{"formula": "MgSiO3 (magnesium metasilicate)", "sg": "C2/m", "case": "(100) surface plane, 6.2 Å film", "xc": "SevenNet-l3i5 (machine-learned potential)", "surface energy γ [J/m²]": 0.12}
{"formula": "InGaTe5(100) surface", "sg": "I-4", "case": "11.9 Å film", "xc": "HSE06@PBE", "calculated E_g^dir [eV]": 1.684}
{"formula": "AgAl3", "sg": "Cmmm", "xc": "DFT (r2SCAN)", "mean density of states in a window of roughly ±0.4 eV centred on E_F [states/eV per atom]": 0.343}
{"formula": "ScAlPAs", "sg": "Pmn21", "case": "(100) surface, 6.1 Å film", "xc": "DFT-PBE", "calculated E_g [eV]": 0.87}